SOGGA11 gives In4GaBAs6 [C222] (remark: doubtful: it includes the strain energy of another functional's geometry) a heat of formation of -0.04 eV per atom.
TPSSh gives InGaSTe2 [Cc] (-0.5% equibiaxial strain in (001)) a calculated lowest direct bandgap of 2.003 eV.
r²SCAN predicts that Mo5Pt3 intermetallic [Cmmm] (at the lattice parameters of Nb5Pt3) has a mean NN distance of 2.760 Å and a first-shell ⟨d⟩ at the Mo site of 2.861 Å.
TASK gives Au10CoNi [I4/mmm] (remark: not the ground state) an electronic density of states near the Fermi level (within about 0.4 eV) of 0.467 states/eV per atom, a spin polarisation of the electronic states near the Fermi level of -41.87 % and a maximum spin magnetic moment on a single atom of 2.255 μB.
PET-MAD-S 1.6 (machine-learned potential) predicts that Ru3PtGeSi3 [P4mm] has a cell volume per atom of 13.2 Å³/atom.
HSE06 predicts that Cs4SiGeS6 [Cm] (P = 2 GPa) has a unit-cell edge length a of 13.44 Å, a unit-cell edge length b of 7.005 Å, a length of lattice vector c of 9.721 Å, a density ρ of 3.634 g cm⁻³, a mean NN distance of 2.553 Å and a smallest first-neighbour distance of germanium of 2.148 Å.
r2SCAN+rVV10 gives ZrTiFe4 [F-43m] (remark: doubtful) a cell volume per atom of 14.0 Å³/atom.
HSEsol predicts that TiMoSi3C5 [P3m1] has an electronic density of states near the Fermi level (within about 0.2 eV) of 0.214 states/eV per atom.